Computed values

Calculations on the etch step (*NH)(*O)2SiF + CH3F(g) → (*O)2SiF2···*NH(CH3) (CH3F adding across the Si-N back bond; NH in place of one of the site's O neighbours) on OH-covered SiO₂ (101) surface (α-cristobalite model) with 4.9 (Si-O)3Si-OH groups per nm² (cell area 1.63 nm²) with rev-vdW-DF2//r2SCAN+rVV10 (remark: r2SCAN+rVV10 missed its lab check on barriers) yield a reaction barrier with respect to the adsorbed reactant of 2.42 eV, a transition state energy with respect to the separated reactants of 2.12 eV and a reverse activation barrier, E_a,rev of 2.50 eV.
Calculations on the etch step (*Si)Si(OH)3 + H2O(g) → *SiH + Si(OH)4(g) (H2O breaking the last Si-Si back bond; once the site has reacted with 2 H2O) on H-covered Si(111) with one adatom bound to each topmost Si (in-plane cell area of 1.15 nm²) with RPBE//r2SCAN+rVV10 (remark: r2SCAN+rVV10 missed its lab check on barriers) yield a reaction barrier measured from the adsorbed initial state of 1.44 eV and a TS energy relative to isolated reactants of 1.23 eV.
With HSE06-D3(BJ)//r2SCAN+rVV10, we obtain for the reaction MoCl4* + H2 → MoHCl3* + HCl on wurtzite CoO(0001) with 5.7 bridging OH per nm² (a model of cobalt's native oxide), carrying the product of MoCl5 → MoCl4* + Cl* (supercell area of 1.40 nm²) (remark: not checked against measurements; a lower path may exist; a spin crossing wasn't calculated; the precursor's own reaction is doubtful) an energy barrier with respect to the adsorbed state of 0.42 eV and an E_TS relative to the separated reactants of 0.54 eV.
Calculations on the etch step CH2F2(g) → CH2F (on 1 Hf and 1 O) + F (on 1 Hf) (CH2F2 breaking its C-F bond) on adsorbate-free m-HfO₂(1̄11) (cell area 1.31 nm²) with rev-vdW-DF2//r2SCAN+rVV10 (remark: not checked against measurements) yield a reaction barrier with respect to the adsorbed reactant of 1.17 eV, a transition state energy with respect to the separated reactants of 0.52 eV, a reverse activation barrier, E_a,rev of 2.52 eV and a highest overall barrier between any state and a later state on the energy profile of 1.17 eV.
Calculations on the reaction H* + H* → H2(g) (recombinative desorption) with one atom from each of two neighbouring top atoms that aren't dimerised (GeH-H and SnH-H) on H-covered Ge(001)-2×1 (2.56 nm² cell) with HSE06-D3(BJ)//r2SCAN+rVV10 with a ωB97M-V cluster correction (remark: r2SCAN+rVV10 missed its lab check on barriers; a lower path may exist) yield an E_act of 1.77 eV and a reverse barrier from the adsorbed products of 2.00 eV.
Calculations on the reaction Si(OH)(OtBu)3 → C12H27O4Si* + H* (by O-H scission; Si(OH)(OtBu)3 = tris(tert-butoxy)(hydroxy)silane) on bare (0001) face of ruthenium (supercell area of 1.01 nm²) with rev-vdW-DF2//r2SCAN+rVV10 (remark: r2SCAN+rVV10 missed its lab check on barriers; crowded by its periodic images) yield an energy barrier with respect to the adsorbed state of 0.53 eV and an E_TS relative to the separated reactants of -0.86 eV.
With HSE06-D3(BJ)//r2SCAN+rVV10, we obtain for the reaction HfCl4 → HfCl3* + Cl* on bare noncrystalline Al₂O₃ (supercell area of 1.11 nm²) (remark: r2SCAN+rVV10 missed its lab check on barriers; one patch of a glass that a learned potential made) an energy barrier with respect to the adsorbed state of 0.46 eV and an E_TS relative to the separated reactants of -2.79 eV.
With r2SCAN+rVV10, we obtain for the reaction SiH3* → SiH2* + H* (decomposition of an adsorbed fragment; the group's H moves to a surface Si atom that is three or more bonds from its site, and its Si atom bonds to a surface Ge atom that is two bonds from its site) at the two atoms of one dimer (Si-SiH3 and Si-H) on otherwise clean pseudomorphic Si₀.₅Ge₀.₅(001)-2×1 on Si (−2.0% in-plane strain) (surface supercell of 2.36 nm²) (remark: this method missed its lab check on barriers; a spin crossing wasn't calculated; a state with two lone dangling bonds may have a lower, spin-polarized form; a structure isn't fully relaxed; one random arrangement of the alloy; the reference surface relaxed to a lower form) an E_act of 1.00 eV and a barrier for the reverse reaction of 1.27 eV.
With r2SCAN+rVV10, we obtain for the etch step (*N)2(*NH)Si(CH3) + H2O(g) → (*N)2Si(CH3)(OH)···*NH2 (H2O adding across the Si-N back bond (to *NH)) on NH₂/NH-terminated β-Si₃N₄(0001) (6.0 NH₂/nm², 6.0 NH/nm²) (in-plane cell area of 1.50 nm²) (remark: this method missed its lab check on barriers) a reaction barrier measured from the adsorbed initial state of 2.15 eV, a TS energy relative to isolated reactants of 1.58 eV and a reverse activation barrier of 0.50 eV.
With rev-vdW-DF2//r2SCAN+rVV10, we obtain for the reaction NH3(g) + CH3* → NH2* + CH4(g) (exchange with a surface group; the molecule's H atom bonds to the surface group's C atom, and the rest of the molecule stays on the surface) at a surface Ga atom on Al₀.₂₅Ga₀.₇₅N(0001) with co-adsorbed H on surrounding sites (0.75 ML H coverage, H on an adjacent Ga, 1.04 nm² surface cell) (remark: not checked against measurements; one random arrangement of the alloy) an activation energy with respect to the adsorbed reactant of 1.51 eV, an E_TS relative to separated reactants of -0.33 eV and a reverse barrier from the adsorbed products of 0.21 eV.